DFT results

1. orthorhombic CdCs2Te2 (Ibam), (010) face: r2SCAN+rVV10 electron affinity (semilocal DFT) 1.17 eV, semilocal ionisation potential IP = E_vac − E_V 3.76 eV
2. tetragonal ordered Mg0.2Cd0.8O (I-4): DFT (r2SCAN) magnetization M 0.0 μ_B/atom
3. monoclinic PdCuRbSe5 (P2_1/m): r2SCAN+rVV10 V/N 25 Å³/atom
4. tetragonal Ga5NiSc (P4/mmm): DFT (r2SCAN) ΔE_f -0.5 eV atom⁻¹
5. K2Sb4S7 (C2/c): r2SCAN+rVV10 ΔE_f -0.7 eV atom⁻¹
6. hexagonal Sc10Ge3Te3 (P-62m), (10-10) face: r2SCAN+rVV10 workfunction 4.0 eV
7. orthorhombic GaNi9B8 (Cmcm), (113) face, treated as non-magnetic: DFT (r2SCAN) surface energy 2.0 J m⁻²
8. SnGe7O16 (Pmmm), (010) surface: DFT (r2SCAN) surface energy 1.3 J m⁻²
9. rhombohedral ZnC2Se2O6F6 (R-3): HSE06+D3 V/N 14 Å³/atom
10. body-centered cubic Nb, (211) face: DFT (r2SCAN) surface energy 2.5 J m⁻²; vs experiment: Nb (Im-3m): mean surface energy = 2.1 J/m² (high temperature, near melting point)
11. trigonal Sr2BaBr6 (P-31m): hybrid DFT (HSE06) calculated minimum direct band gap 5.72 eV
12. triclinic TcAs4 (P-1): evGW0 calculated band gap 0.3 eV